## Co(CO) adsorbed on Co/Si-terminated CoSi2(110)
RPBE//rev-vdW-DF2 results
remark: the same calculation in rev-vdW-DF2 missed its lab check
formation energy (against Co(s), CH4(g), H2O(g) and H2(g)): 0.30 eV

## N on O's site in amorphous In-Ga-Zn oxide (In:Ga:Zn = 3:1:1), at an O site originally bonded to Zn at 1.92 Å, In at 2.06 Å, In at 2.08 Å, Fermi level at the conduction band minimum, against ½N2 and ½O2
r2SCAN results
remark: a learned potential made the glass; not checked against measurements, and a related check on crystals missed; a single hole may be bound too weakly; one site in one model
formation energy (charge 0): 4.49 eV

## N_O in amorphous In-Ga-Zn-O (In:Ga:Zn = 1:4:1), at an O site originally bonded to Ga at 1.85 Å, Ga at 1.91 Å, Ga at 2.01 Å, Fermi level at the conduction band minimum, against ½N2 and ½O2
r2SCAN results
remark: a learned potential made the glass; not checked against measurements, and a related check on crystals missed; a single hole may be bound too weakly; one site in one model
formation energy (charge 0): 4.32 eV

## Al/Ni-terminated NiAl(110) with adsorbed Ni(CO)
RPBE//rev-vdW-DF2 results
remark: the same calculation in rev-vdW-DF2 missed its lab check
formation energy (against Ni(s), CH4(g), H2O(g) and H2(g)): 2.11 eV